[revPBE+D3] (112̄0)-oriented Cd₂S₄TeZn₃ surface (space group R3m, no. 160), 8.1 Å thin film: ionization potential (IP) = 5.22 eV
[RPBE] (110)-oriented MgO₄W surface (space group I4₁/amd, no. 141), 9.5 Å thin film: ionization potential (IP) = 7.12 eV
[DFT (PBEsol)] (010)-oriented O₅Ta₂ surface (space group Pmmn, no. 59), 13.1 Å thin film: ionization potential (IP) = 5.61 eV
[hybrid DFT (HSE06)] (100)-oriented InN₅Sc₂Y₂ surface (space group C2/m, no. 12), 14.4 Å thin film: ionization potential (IP) = 3.11 eV
[hybrid DFT (HSE06)] BiGeSbTe₄ (space group R3m, no. 160), atomically thin sheet, 1L nanosheet (remark: doubtful): ionization potential (IP) = 4.66 eV
[PW91] GeSiN2O (space group P21), (100) surface, 9.6 Å film: ionization potential (IP) = 6.81 eV
[vdW-DF-cx] (001)-oriented tetragonal rutile O₂Sn surface, 8.0 Å thin film: ionization potential (IP) = 6.42 eV; vs experimental value: O2Sn (P42/mnm): ionisation energy = 7.9 eV
[PW91] (112̄0)-oriented hexagonal diamond Si surface, 5.7 Å slab, dangling bonds saturated with H: ionization potential (IP) = 5.33 eV
[DFT (r2SCAN)] (010)-oriented AgTeTl surface (space group Pnma, no. 62), 7.3 Å thin film: ionization potential (IP) = 4.69 eV
[PW91] (112̄0)-oriented PbSSnTe surface (space group R3m, no. 160), 8.6 Å thin film: ionization potential (IP) = 4.53 eV
[DFT (PBEsol)] (112̄0)-oriented Se₂Te₃Zn₅ surface (space group R3m, no. 160), 6.3 Å thin film: ionization potential (IP) = 5.36 eV
[DFT (PBE)] Cd3SSeTe (space group Imm2), (010) surface, 6.6 Å film: ionization potential (IP) = 5.37 eV